DFT results

## Ge4RuP4 in P1
PET-MAD-S 1.6 (machine-learned potential) results
Hill-averaged shear modulus GH: 65.54 GPa
Young's modulus (Voigt–Reuss–Hill average): 160.6 GPa
ν (Hill average): 0.225
polycrystalline longitudinal sound velocity: 5.959 km/s
polycrystalline shear wave velocity: 3.551 km/s
ΘD (elastic): 444.1 K

## LiTlC in F-43m
PET-OMat-S+D3(BJ) (machine-learned potential) results
Hill-averaged shear modulus GH: 60.77 GPa
Young's modulus (Voigt–Reuss–Hill average): 148.1 GPa
C11: 199.1 GPa
C12: 31.94 GPa
C44: 48.98 GPa
ν (Hill average): 0.218

## La5AgS8 (lanthanum silver sulfide) in F-43m
PET-MAD-S 1.6 (machine-learned potential) results
Hill-averaged shear modulus GH: 11.70 GPa
Young's modulus (Voigt–Reuss–Hill average): 32.47 GPa
C11: 58.66 GPa
C12: 42.56 GPa
C44: 15.04 GPa
ν (Hill average): 0.387

## Sr2BaPbS4 (strontium barium lead sulfide) in P2/m
PET-OMAD-S (machine-learned potential) results
Hill-averaged shear modulus GH: 28.04 GPa
Young's modulus (Voigt–Reuss–Hill average): 70.81 GPa
ν (Hill average): 0.263
polycrystalline longitudinal sound velocity: 4.243 km/s
polycrystalline shear wave velocity: 2.407 km/s
ΘD (elastic): 263.1 K